Computed values

We ran MACE-MPA-0 (machine-learned potential) on intermetallic YMnCo (Imma) (+2% biaxial strain in the (001) plane, other dimensions held) and found that its E(ε) − E(0) is 6.598 meV per atom and its average in-plane stress (tensile positive) is 3.117 GPa. When ordered Hf₀.₂₅Zr₀.₇₅O₂ (P4̄m2) (-2.4% uniaxial strain along [001]) is calculated with PBEsol, the E(ε) − E(0) is 6.880 meV per atom and the σ (uniaxial, tension positive) is -8.319 GPa. When the bismuth telluride Bi₂Te₃ (R3̄m) (+1% biaxial strain in the (0001) plane) is calculated with PBE+D3, the E(ε) − E(0) is 1.419 meV per atom and the average in-plane stress (tensile positive) is 0.645 GPa. When BiSbSeTe₂ (C2/m) (+0.8% biaxial strain in the (100) plane) is calculated with r2SCAN+D3(BJ), the E(ε) − E(0) is 0.986 meV per atom and the average in-plane stress (tensile positive) is 0.624 GPa. We ran MACE-MPA-0 (machine-learned potential) on Hf₂Ti₂CN₃ (Pmm2) (+1.8% shear strain between [010] and [001]) and found that its E(ε) − E(0) is 1.567 meV per atom and its shear stress is 2.577 GPa. When the platinum bismuth telluride PtBiTe (P2₁3) (+0.5% biaxial strain in the (001) plane) is calculated with SevenNet-0 (machine-learned potential), the E(ε) − E(0) is 0.339 meV per atom and the average in-plane stress (tensile positive) is 0.420 GPa. When the tungsten molybdenum nitride WMo₂N₃ (P6̄m2) (-2% biaxial strain in the (11-20) plane) is calculated with r2SCAN (remark: doubtful), the E(ε) − E(0) is 20.64 meV per atom. We ran SevenNet-l3i5 (machine-learned potential) on Sc5InN6 (C2/m) (-0.5% biaxial strain in the (001) plane) and found that its E(ε) − E(0) is 0.703 meV per atom and its average in-plane stress (tensile positive) is -1.938 GPa.